First-principles data

When Fe2Ga2PtRhTi2 (space group P-4m2) is calculated with r2SCAN meta-GGA, the average volume of titanium atoms by Bader partitioning is 9.2 Å³, the average volume of iron atoms by Bader partitioning is 13.1 Å³, the average volume of rhodium atoms by Bader partitioning is 18.5 Å³, the average volume of platinum atoms by Bader partitioning is 20.8 Å³ and the average volume of gallium atoms by Bader partitioning is 12.6 Å³. When Al4Ni2PdRu (space group R-3m) is calculated with r2SCAN meta-GGA, the average volume of nickel atoms by Bader partitioning is 15.9 Å³, the average volume of ruthenium atoms by Bader partitioning is 24.9 Å³, the average volume of palladium atoms by Bader partitioning is 22.6 Å³ and the average volume of aluminum atoms by Bader partitioning is 5.8 Å³.